B2 ruthenium monoaluminide (Pm-3m) / r²SCAN / electronic DOS in a window of about ±0.2 eV centered on the Fermi energy 0.761 states/eV per atom / Fermi velocity averaged over the Fermi surface 5.813 10⁵ m/s / directionally averaged bare plasma frequency 8.049 eV / directionally averaged resistivity–mean free path product 5.536 10⁻¹⁶ Ω m²
Cd2Ag3 (Immm), [001] axis strained uniaxially by -4.5% / AM05 / electronic DOS in a window of about ±0.2 eV centered on the Fermi energy 0.277 states/eV per atom / strain energy Es 11.02 meV atom⁻¹ / σ_uniaxial (tensile > 0) -4.673 GPa
BaAu2Sn (R-3m) / HSE / electronic DOS in a window of about ±0.2 eV centered on the Fermi energy 0.297 states/eV per atom / Fermi velocity averaged over the Fermi surface 8.773 10⁵ m/s
Ni2Se (Cmcm) / r²SCAN / electronic DOS in a window of about ±0.2 eV centered on the Fermi energy 1.042 states/eV per atom
LaPtAl3 (I4mm), in the SrPtAl3 lattice / vdW-DF3-opt1 / electronic DOS in a window of about ±0.2 eV centered on the Fermi energy 0.533 states/eV per atom
Sc2TiN (Immm) / GGA-PBEsol / electronic DOS in a window of about ±0.2 eV centered on the Fermi energy 0.847 states/eV per atom / Fermi velocity averaged over the Fermi surface 2.265 10⁵ m/s / G_VRH 51.93 GPa / Young's modulus E in the Hill approximation 133.6 GPa / directionally averaged bare plasma frequency 2.999 eV / directionally averaged resistivity–mean free path product 14.76 10⁻¹⁶ Ω m²
ordered Al0.5In0.5P0.25As0.75 (C2/m), (001) in-plane biaxial strain of +3.6% / LDA (VWN) / electronic DOS in a window of about ±0.2 eV centered on the Fermi energy 0.423 states/eV per atom
Ta2Ni3Ir (R-3m), in the Ta2CoNi3 lattice / DFT-LDA / electronic DOS in a window of about ±0.2 eV centered on the Fermi energy 1.041 states/eV per atom
MnRhPtAl (F-43m) / WC / electronic DOS in a window of about ±0.2 eV centered on the Fermi energy 0.501 states/eV per atom / Fermi velocity averaged over the Fermi surface 4.451 10⁵ m/s / spin polarisation of the electronic states near the Fermi level -14.81 % / maximum atom-resolved spin moment 3.660 μ_B
CuScSn (P6_3mc) / HSE / electronic DOS in a window of about ±0.2 eV centered on the Fermi energy 0.133 states/eV per atom
LaCo2Ga2B (P4/mmm), +3.38% shear deformation between [100] and [001] / HSE / electronic DOS in a window of about ±0.2 eV centered on the Fermi energy 0.270 states/eV per atom / spin polarisation of the electronic states near the Fermi level 62.06 % / maximum atom-resolved spin moment 1.399 μ_B / strain energy Es 4.600 meV atom⁻¹ / shear stress σs 2.845 GPa
ZnZr3Ti2 (P4/mmm), on the lattice of MgZr3Ti2 / GGA-PBEsol / electronic DOS in a window of about ±0.2 eV centered on the Fermi energy 1.347 states/eV per atom / directionally averaged bare plasma frequency 3.678 eV / in-plane Drude plasma frequency 3.987 eV / c-axis Drude plasma frequency 2.966 eV / directionally averaged resistivity–mean free path product 11.35 10⁻¹⁶ Ω m² / ρλ figure of merit for basal-plane transport 8.996 10⁻¹⁶ Ω m²
Ag2Tl (Cm) / r²SCAN / electronic DOS in a window of about ±0.2 eV centered on the Fermi energy 0.382 states/eV per atom
germanium monophosphide (I4mm), in the SnP lattice / OFR2 / electronic DOS in a window of about ±0.2 eV centered on the Fermi energy 0.302 states/eV per atom / Fermi velocity averaged over the Fermi surface 11.26 10⁵ m/s
Ba2N (P4/nmm) / HSE / electronic DOS in a window of about ±0.2 eV centered on the Fermi energy 0.359 states/eV per atom
Cd3GeN (Pm-3m) / GGA-PBEsol / electronic DOS in a window of about ±0.2 eV centered on the Fermi energy 0.473 states/eV per atom / G_VRH 12.48 GPa / Young's modulus E in the Hill approximation 35.63 GPa / single-crystal elastic constant C11 101.2 GPa / single-crystal elastic constant C12 73.17 GPa / single-crystal elastic constant C44 11.55 GPa
Hf5In (P4/mmm) / DFT-LDA / electronic DOS in a window of about ±0.2 eV centered on the Fermi energy 1.181 states/eV per atom
hexagonal Pd2Ge (P-62m), +5.4% shear deformation between [0001] and [11-20] / r²SCAN / electronic DOS in a window of about ±0.2 eV centered on the Fermi energy 0.239 states/eV per atom / strain energy Es 11.22 meV atom⁻¹ / shear stress σs 4.391 GPa
Nb2Ru (I4/mcm) / GGA-PBEsol / electronic DOS in a window of about ±0.2 eV centered on the Fermi energy 1.067 states/eV per atom / G_VRH 42.45 GPa / Young's modulus E in the Hill approximation 119.5 GPa / single-crystal elastic constant C11 279.3 GPa / single-crystal elastic constant C12 201.4 GPa / single-crystal elastic constant C13 169.8 GPa
HfTiCu (I4mm), [100] axis strained uniaxially by +3% / WC / electronic DOS in a window of about ±0.2 eV centered on the Fermi energy 0.634 states/eV per atom / Fermi velocity averaged over the Fermi surface 3.264 10⁵ m/s / strain energy Es 6.183 meV atom⁻¹ / σ_uniaxial (tensile > 0) 4.074 GPa
ScZrSi4 (F-43m) / r²SCAN / electronic DOS in a window of about ±0.2 eV centered on the Fermi energy 0.666 states/eV per atom / directionally averaged bare plasma frequency 5.431 eV / directionally averaged resistivity–mean free path product 9.288 10⁻¹⁶ Ω m²
Y2Pt2Ag (Immm), on the lattice of Y2Pt2Cu / BEEF-vdW (remark: doubtful: the average over energy may be far from the value at the Fermi level itself, and can even change the other way) / electronic DOS in a window of about ±0.2 eV centered on the Fermi energy 0.589 states/eV per atom
ordered Sn0.5Ge1.5C (Cm), P = 8 GPa / DFT-LDA / electronic DOS in a window of about ±0.2 eV centered on the Fermi energy 0.226 states/eV per atom
TaSi (Pnma) / GGA-PBEsol / electronic DOS in a window of about ±0.2 eV centered on the Fermi energy 0.526 states/eV per atom